{"formula": "an isolated pair of neutral I and Xe atoms", "case": "lowest electronic state found, positive if the Xe end is positive", "xc": "scalar-relativistic r2SCAN", "electric dipole moment μ(r = 0.35 Å) [D]": 0.22, "electric dipole moment μ(r = 0.4 Å) [D]": 0.26, "electric dipole moment μ(r = 0.45 Å) [D]": 0.10, "electric dipole moment μ(r = 0.5 Å) [D]": -0.14, "electric dipole moment μ(r = 0.6 Å) [D]": 0.29, "electric dipole moment μ(r = 0.7 Å) [D]": -0.03}
{"formula": "indium gallium zinc oxide InGaZnO₄", "sg": "P2/m", "case": "zinc-on-gallium antisite (Zn(Ga)), Ga and Zn ordered in rows, charge 0, spin 1/2, about Cs symmetry, nucleus: Zn with 5 O at 1.96 to 2.17 Å, 2.07 Å from the atom with the most spin, mean of 2 alike", "xc": "HSE06 hybrid DFT", "quadrupole coupling constant of ⁶⁷Zn [MHz]": 19.3, "EFG asymmetry (Vxx − Vyy)/Vzz": 0.29, "atomic spin population (Voronoi partitioning) [electrons]": -0.002, "integrated s spin density inside the atomic PAW sphere [electrons]": -0.003, "atomic p spin population ρp (PAW sphere) [electrons]": -0.005, "Nd↑ − Nd↓ in the atom's PAW sphere [electrons]": 0.005}
{"formula": "SrTiO₃ (perovskite, 4 f.u.) with 1 Zn-for-Ti and 2 Ta-for-Ti substitutions", "case": "relaxed to zero stress, lowest-energy configuration sampled, SG P1", "xc": "DFT (PBEsol)", "remark": "not checked against measurements", "lowest zone-center optical phonon frequency of the 20-atom cell without LO-TO splitting [cm⁻¹]": 42, "highest long-wavelength optical phonon frequency (20-atom cell, no longitudinal-transverse splitting) [cm⁻¹]": 828}
{"formula": "a vacancy of Mo beside O on S's site in free-standing monolayer 2H-MoS2", "xc": "r2SCAN+rVV10", "remark": "a lower bound, as the guest's own compounds aren't counted; not checked against measurements", "ΔEf, neutral charge state, Mo-rich, O supplied by O₂ gas [eV]": 4.42, "ΔEf, neutral charge state, S-rich, O supplied by O₂ gas [eV]": 3.03}